Computed values

[r2SCAN] trigonal HeLa16 [No. 156], spin polarisation off: mass density = 6.09 g/cm3, cohesive energy = 3.63 eV/atom, D(EF) = 1.351 per eV per atom
[HSE06] Hf2ZrN4 [Cmcm]: calculated band gap = 0.74 eV